r2SCAN+rVV10 run on Al-doped monoclinic Hf0.5Zr0.5O2 (P21/c) with Al on 6.25% of cation sites and charge-compensating vacancies on 1.56% of O sites, εxx = εyy = +2% referred to the polar phase's (111) plane, this phase's own lowest-energy orientation, one SQS realization, Hf15Zr15Al2O63 finished: density ρ = 7.975 g cm⁻³, effective frequency of the polar lattice vibrations = 328 cm^-1
HSE06 on r2SCAN geometries run on InGaZnO4 (amorphous, low density, 4.75 g/cm³), O atom (bonded to 2 In and 1 Ga; 3.56 Å from the defect) at interstitial H (charge +1; as a hydroxyl; nearest metals Ga at 2.5 Å, Ga at 2.7 Å, In at 2.8 Å, Ga at 3.3 Å and Ga at 3.9 Å) (remark: such values missed their lab check; a learned potential made the glass; includes a lasting rearrangement of the glass) finished: nuclear quadrupole coupling constant C_Q of ¹⁷O = 6.32 MHz
HSE06 on r2SCAN geometries (VASP) run on cubic InP (indium phosphide) (F-43m), Al replacing In at the coherent twin interface with (111) twin plane, rotation twin boundary, defect charge 0, with respect to the same defect in the bulk (remark: not checked against measurements) finished: site energy at 1.3 Å from the fault center toward the anion face (hexagonal stacking) = 0.013 eV, segregation energy in a cubic-stacked layer 2.1 Å from the fault centre towards the cation face = -0.004 eV
CCSD(T)//ωB97X-D3(BJ) run on ion-pair production in the gas phase (e + RuF3(OH) → RuF2(OH)⁺ + F⁻ + e) (remark: not checked against measurements; a ground state's spin is unsure) finished: thermochemical threshold Eth(0 K) = 9.91 eV